Calculated properties

Within DFT-r2SCAN, alpha-quartz silica is found to have an energy released on reaction with ice of 0.00 eV per molecule and a first-step gravimetric water uptake from ice, relative to the starting solid of 0.00 %.